Computed values

1. Cu2InAlS4 (#121), (1 0 0) surface, film thickness 13.5 Å: HSE06 calculated energy band gap 1.62 eV
2. Ba3IrO6, (010) slab, thickness ≈ 12 Å, indices referred to the ordered cell: HSE06 (remark: not the ground state; doubtful) calculated energy band gap 1.42 eV
3. KNa2P (#225), (1 1 0) surface, film thickness 10.1 Å: HSE06 calculated energy band gap 0.70 eV
4. NaO2Cl (#15): HSE12 calculated energy band gap 4.98 eV
5. Cu2HfS3 (#11), (1 0 0) surface, film thickness 12.1 Å: HSE12s+SOC calculated energy band gap 1.59 eV
6. Zr3PdAu2Zn3 (#189), (10-10) surface, film thickness 19.3 Å: optB88-vdW calculated energy band gap 0.00 eV
7. SiTeS (#5): B3PW91 calculated energy band gap 2.22 eV
8. BaAg4 (#69): PBEsol calculated energy band gap 0.00 eV
9. Cd2HgZn2S5 (#8), (0 1 0) surface, film thickness 7.9 Å: HSE06 calculated energy band gap 2.60 eV
10. UWC2 (#62): r2SCAN+SOC calculated energy band gap 0.00 eV
11. Y3PdZn3Ge2 (#189): HSE06 calculated energy band gap 0.00 eV
12. CrMnAl (#107): HSE06 calculated energy band gap 0.00 eV